formula, symmetry, case, theory, result
Pd6NiCu, P4/mmm, "Fe substituting for Ni, 1 in 4", DFT (r2SCAN), ΔE_sub -0.83 eV
Y3Zr2N4, P-3m1, "neutral Zr vacancy (VZr), supercell size: 36 atoms, reference: pure elements", r²SCAN+D3(BJ)-ATM, E_form 4.92 eV